r2SCAN meta-GGA run on orthorhombic ScMg3Au2 [Pmc21] finished: nearest neighbours (Mg–Au) = 2.70 Å, nearest neighbours (Sc–Au) = 2.86 Å
r²SCAN+rVV10 run on hexagonal CrW3S8 [P-6m2] finished: mean Bader basin volume (Cr) = 9.0 Å³, mean Bader basin volume (W) = 12.6 Å³, mean Bader basin volume (S) = 21.0 Å³
r²SCAN+rVV10 run on tetragonal CdZnSn2As4 [I-4] finished: distance to the next valence band = 0.00 eV
r2SCAN meta-GGA run on hexagonal CsPdH3 [P63/mmc] finished: states at the Fermi level per eV per atom of its element (Pd 4d) = 0.10, states at the Fermi level per eV per atom of its element (H 1s) = 0.058
r2SCAN meta-GGA run on Ta2InB [P63/mmc] finished: volume = 16 Å³/atom
r2SCAN meta-GGA run on monoclinic Ag3ZnSn [P21/m] finished: computed band gap = 0.0 eV
r²SCAN+rVV10 run on monoclinic Tl3YU2Te6 [C2/m] finished: band centre from the valence band top (filled shells, U 5f) = -0.28 eV, electrons per atom (filled shells, Te 5s) = 1.7, band centre from the valence band top (filled shells, Te 5s) = -11.25 eV, electrons per atom (filled shells, Te 5p) = 4.4, band centre from the valence band top (filled shells, Te 5p) = -2.77 eV
r2SCAN meta-GGA run on tetragonal Nb4MnSi [P4/mcc] finished: computed band gap = 0.0 eV